Calculated properties

Within ωB97M-V//r2SCAN+rVV10 with a CCSD(T) cluster correction, the reaction SiH4 → SiH3* + H* (opening one of the surface's Si-O bonds) on dehydrated a-SiO2 (1.4 free OH nm⁻², strained and exposed Si) (1.45 nm² cell) (remark: r2SCAN+rVV10 missed its lab check on barriers; one patch of a glass that a learned potential made; the slab has a lower form) is found to have a transition-state energy (relative to the separated reactants) of 0.16 eV.